DFT results

a free-standing (010) film of 6 cation layers cut from polar orthorhombic (Pca21) ZrO2, polar axis c, with 2 HCl taken up on each face per 27 Å² cell
functional: HSE06 on r2SCAN+rVV10 geometries
remark: not checked against measurements; sensitive to the arrangement of H; the k-mesh can miss a band edge
EA (bulk band edge, mean of both faces): 4.02 eV

free-standing wurtzite (P6_3mc) GaN(10-10) slab with 6 cation layers, no adsorbates
functional: r2SCAN+rVV10
remark: not checked against measurements; the k-mesh can miss a band edge
EA (bulk band edge, mean of both faces): 3.77 eV

slab model of the tetragonal Hf$_{0.5}$Zr$_{0.5}$O$_{2}$ (112) surface (P42/nmc, free-standing, 8 cation layers), layered order with alternate Hf and Zr planes, 3.6 × 3.6 × 5.2 Å reference cell for indices, +3% biaxial lattice strain, no surface passivation
functional: r2SCAN+rVV10
remark: not checked against measurements; it may have no barrier to the lower form; only metastable; the k-mesh can miss a band edge
EA (bulk band edge, mean of both faces): 2.40 eV

unsupported ultrathin film of alpha-phase Al$_{2}$O$_{3}$ (corundum, R-3c) consisting of 8 cation layers parallel to (0001), HCl adsorbed on both surfaces at 1 per 20 Å² each, indexed to lattice parameters 4.8, 4.8 and 13.0 Å
functional: one-shot HSE06 on r2SCAN+rVV10 orbitals and geometries
remark: not checked against measurements; sensitive to the arrangement of H; the k-mesh can miss a band edge
EA (bulk band edge, mean of both faces): 2.01 eV

freestanding anatase-phase (I41/amd) TiO$_{2}$ nanosheet with (001) faces and 6 cation layers, 2 by 2 cell, each surface having taken up 3 HF for every 57 Å²
functional: r2SCAN+rVV10
remark: not checked against measurements; sensitive to the arrangement of H; the k-mesh can miss a band edge
EA (bulk band edge, mean of both faces): 5.25 eV

freestanding HfO$_{2}$ membrane with (011) faces and 8 cation layers, derived from the polar oIII polymorph (Pca2_1), polar axis c, with 1 × (O²⁻ added on the positive face and O²⁻ taken off on the negative face) per 37 Å² cell
functional: one-shot HSE06 on r2SCAN+rVV10 orbitals and geometries
remark: not checked against measurements; it may have no barrier to the lower form; only metastable; the k-mesh can miss a band edge
electron affinity χ of the positively poled surface, referenced to the bulk conduction band minimum: 1.84 eV
electron affinity χ of the negatively poled surface, referenced to the bulk conduction band minimum: 0.17 eV

a free-standing (100) film of 6 cation layers cut from cubic (fluorite, Fm-3m) CeO2, with 4 H2O taken up on each face per 29 Å² cell
functional: r2SCAN+rVV10
remark: not checked against measurements; some molecules are loosely bound and turn easily; sensitive to the arrangement of H; the k-mesh can miss a band edge
EA (bulk band edge, mean of both faces): 5.12 eV

free-standing GeO$_{2}$(101) thin film (rutile, P42/mnm, 6 cation layers), both in-plane lattice parameters strained by -2%, bare faces
functional: r2SCAN+rVV10
remark: not checked against measurements; the k-mesh can miss a band edge
EA (bulk band edge, mean of both faces): 5.31 eV

free-standing wurtzite (P6_3mc) AlN(0001) slab with 2 cation layers, 2×2 supercell, 3 F⁻ adsorbed on the positive surface and as many H⁺ on the negative surface per 33 Å² cell
functional: r2SCAN+rVV10
remark: not checked against measurements; sensitive to the arrangement of H; the k-mesh can miss a band edge
electron affinity χ of the positively poled surface, referenced to the bulk conduction band minimum: 4.41 eV
electron affinity χ of the negatively poled surface, referenced to the bulk conduction band minimum: -0.01 eV

free-standing SnO$_{2}$(110) thin film (rutile, P42/mnm, 4 cation layers), both in-plane lattice parameters strained by +2%, bare faces
functional: one-shot HSE06 on r2SCAN+rVV10 orbitals and geometries
remark: not checked against measurements; a one-shot gap may be too wide; the k-mesh can miss a band edge
depth of the conduction band minimum below the vacuum level, averaged over both faces: 6.42 eV
calculated band gap (counting any surface states): 2.16 eV